We ran r²SCAN+U on orthorhombic holmium manganite and found that its stiffness coefficient c44 is 81.7 GPa, its stiffness coefficient c55 is 82.4 GPa and its stiffness coefficient c66 is 103 GPa.